Computed values

diamond cubic Si (Fd-3m), W on Si's site, charge -1, spin 1/2, about D2d symmetry | DD-PBE0 on HSE06 geometries | total spin population on the Si atoms 0.18 electrons | total spin population on the W atoms 0.81 electrons